First-principles data

formula, symmetry, system, method, result, expt.
BaSrCa₂As₂O, #107, -, r²SCAN, computed direct band gap 1.127 eV, -
BaSeF6, C2, -, HSE06, computed direct band gap 5.824 eV; 50th-percentile optical transition energy 10.44 eV, -
Pb₃Cd₂Te₅, #166, -, HSE06, computed direct band gap 1.297 eV, -
P₃Cl₁₄Br, #87, -2% uniaxial strain along [110], AM05, computed direct band gap 2.084 eV, -
SbSc₃S₄Te₂, #8, -, PBEsol, computed direct band gap 1.766 eV, -
RbAlS₂, #40, -, r²SCAN, computed direct band gap 3.860 eV, -
BaBi2Al2O7, R32, -3% uniaxial strain along [0001], TPSS, computed direct band gap 3.564 eV, -
KInP2S7, C2, at 2 GPa, r²SCANh, computed direct band gap 3.181 eV, -
Mo₂SSe₂Te, #156, +3% biaxial strain in the (0001) plane, HSE06, computed direct band gap 0.705 eV, -
ZnS, #156, -, r²SCAN, computed direct band gap 2.707 eV, "ZnS (zincblende, F-43m): band gap = 3.54 eV (300 K, direct)"
MgHg4S5, P63mc, -, HSE06, computed direct band gap 0.881 eV; energy difference ΔE with respect to the P3m1 arrangement having 20% dissimilar-atom pairs 0.136 meV per atom, -
Cd4Be3S6Se, R3m, -, HSE06, computed direct band gap 2.470 eV, -
LuI3, P63/m, +3.6% shear strain between [0001] and [11-20], v2-sregTM, computed direct band gap 2.518 eV, unstrained LuI3 (R-3): band gap = 4.2 eV
SiSeS, #57, Pbcm order with 33% unlike pairs, HSE06+D3, computed direct band gap 3.675 eV, -
Cd3PbS2Te2, Pm, -, LDA, computed direct band gap 0.673 eV, -
C10H6O6, C2/c, at 1 GPa, HSE06+D3(BJ), computed direct band gap 3.195 eV, -
Mg₂PbZnTe₄, #6, +1% uniaxial strain along [100], GW (G₀W₀@PBEsol), computed direct band gap 2.030 eV; 50th-percentile optical transition energy 4.768 eV, -
Zn₇HgSe₇Te, #156, on the lattice of Cd7HgSe7Te, HSE06, computed direct band gap 0.660 eV, -
C₄N₄O₄Sn, #14, -, B3LYP, computed direct band gap 5.873 eV, -
Ag3NbSeTe3, R3m, -, DD-RSH-CAM, computed direct band gap 2.325 eV, -
Ag₂AlGaO₄, #10, on the lattice of Ag2ScAlO4, revM11, computed direct band gap 8.234 eV, -
Ca₃HfTiO₇, #107, at 16 GPa, DD-PBE0, computed direct band gap 4.172 eV, -
Hg3Zn2S5, I-4m2, "+1% uniaxial strain along [001], other dimensions held", optB88-vdW, computed direct band gap 0.322 eV, -
CsHF₂, #194, -, HSE06, computed direct band gap 8.174 eV; arithmetic mean of the Voigt and Reuss shear moduli 2.56 GPa; E_VRH 7.29 GPa; single-crystal elastic constant C11 21.15 GPa; single-crystal elastic constant C12 12.15 GPa; single-crystal elastic constant C13 12.31 GPa, -